Computed values

Gd2Ag2In (space group No. 127) was studied in PBE+U, where its formation energy equals -0.36 eV per atom. Within DFT (PBE), Ag2VNbO6 (space group No. 146) is found to have a formation energy of -1.67 eV per atom. Within MACE-MPA-0 (machine-learned potential), Mg2Co3Pd3C2 (space group P-4m2) is found to have a formation energy of -0.06 eV per atom. Sc3AlN4 (space group No. 65) was studied in DFT (r2SCAN) (remark: doubtful: it includes the strain energy of another functional's geometry), where its formation energy equals -1.94 eV per atom. SnGe2Te3 (space group No. 1) (P1 ordered phase, 56% dissimilar pairs) was studied in PET-OMat-S (machine-learned potential), where its formation energy equals -0.16 eV per atom. Within SevenNet-l3i5 (machine-learned potential), Pb2ZrTiO6 (space group No. 99) is found to have a formation energy of -2.36 eV per atom. Within DFT (PBEsol), HfZr5N6 (space group No. 47) is found to have a formation energy of -1.97 eV per atom. MoIrGe2 (space group No. 4) was studied in rVV10 (remark: doubtful: it includes the strain energy of another functional's geometry), where its formation energy equals -0.05 eV per atom.